1. NbVB (I4/mmm): DFT (r2SCAN) formation energy -0.62 eV/atom